At the rVV10 level, a 2D sheet of Hf2VSe3Te3 (No. 8) (2L) (remark: doubtful) shows an electron work function of 5.30 eV. According to PET-OMat-S (machine-learned potential), Pb4Sn4S4TeSe3 (No. 8) (remark: doubtful: the cells may differ in a second way, such as a distortion that only some of them made, so their differences needn't come from the stated change) has a ΔE_mix vs. R-3m PbSnSSe and R-3m PbSnSTe of 2.737 meV/atom.